Computed values

formula & symmetry & case & method & remark & result \\
\hline
TaNi4Al5 & P4/mmm & (101) surface, 11.2 Å film & HISS+SOC & - & electronic DOS in a window of about ±0.2 eV centered on the Fermi energy 0.295 states/eV per atom \\
Ir$_2$V & I4$_1$/amd & - & PET-OMat-S (machine-learned potential) & - & heat of formation -0.49 eV/atom \\
V$_2$CuO$_6$ & P$\bar{1}$ & (110) surface plane, 6.4 Å film & DFT (r2SCAN) & - & ionization potential (IP) 7.66 eV \\
MgCd2Hg4Te7 & Cm & - & BLYP & - & calculated E$_{LUMO}$ − E$_{HOMO}$ 0.021 eV \\
L21 AlCo$_2$Mn & - & vanadium dopant on a Mn site, 1 in 8 & PBEsol+DMFT & - & largest long-lived d-shell local moment in the paramagnetic state 3.254 μB; max. d-shell μ$_{inst}$ 3.472 μB \\
Pd2AgSn4 & C2/m & - & TM & - & calculated band gap 0.00 eV \\
AlAu & P4/nmm & (101) surface plane, 8.8 Å film & vdW-DF-cx & - & electronic DOS in a window of about ±0.2 eV centered on the Fermi energy 0.386 states/eV per atom \\
MnTe$_4$ & P4/mcc & - & DFT (PBEsol) & not the ground state & average volume per atom 27.1 Å3/atom \\
Nb2Co2In & P4/mbm & (101) surface, 8.4 Å film & DFT (r2SCAN) & - & workfunction 3.86 eV \\
Ga$_4$P$_3$Sb & Cm & - & DFT (PBEsol) & - & average volume per atom 22.0 Å3/atom \\
Ge$_2$Si & P1 & P dopant on a Ge site (site 2 of 8), 1 in 16 & hybrid DFT (HSE06) & doubtful & ΔE$_{sub}$ 0.58 eV \\
delafossite CuAlO2 & R-3m & (11-20) surface, 10.0 Å film & hybrid DFT (HSE06) & - & ionization potential (IP) 5.36 eV \\